Calculations on a surface Hf atom (bonded to 6 O, and to Cl of the adsorbate; 1.0 Å below the adsorbate-free surface's top heavy atom; one of 2 alike) beside intact adsorbed MoO2Cl2 on bare m-HfO2(-111) surface (θ = 0.76 nm⁻²) with PBEsol ΔSCF on r²SCAN+rVV10 geometries (remark: its lab check passed, but had no case like this; its calibration, in a metal, may not carry over; less sure for a transition metal in a compound) yield a Hf 4f7/2 core-electron binding energy (CEBE) from the adsorbate-free substrate's vacuum level on a scale anchored to one measured line of 21.34 eV.
Calculations on a Hf atom (bonded to 4 F, and to 2 O of the surface) of intact adsorbed HfF4 on am-SiO2 with a surface concentration of 4.1 Si-CH3 moieties per nm² (θ = 0.69 nm⁻²) with HSE06 ΔSCF on r²SCAN+rVV10 geometries (remark: its lab check passed, but had no case like this; one small patch, and a learned potential made the glass; its calibration, in a metal, may not carry over; less sure for a transition metal in a compound) yield a Hf 4f7/2 core-electron binding energy (CEBE) from the adsorbate-free substrate's vacuum level on a scale anchored to one measured line of 22.42 eV.